Simulation summary

When an In atom (bonded to 4 O; 3.66 Å from the defect) at an O vacancy (charge +2; the missing O was bonded to 1 In, 1 Ga and 1 Zn; nearest metals In at 1.9 Å, Zn at 2.0 Å, Ga at 2.5 Å, Ga at 3.1 Å and Ga at 3.3 Å) in amorphous InGaZnO4 (cooled at 270 K/ps) is calculated with LAK on r2SCAN geometries (remark: such values missed their lab check, which had only other elements; a learned potential made the glass), the quadrupole coupling C_Q of ¹¹⁵In is 276 MHz.